DFT results

When Zn incorporated on the Ru sublattice in RuLaBa2O6 in R-3, rhombohedral (site fraction 1/4) is calculated with HSE (remark: not the ground state; doubtful), the total magnetic moment per cell is 8 μ_B.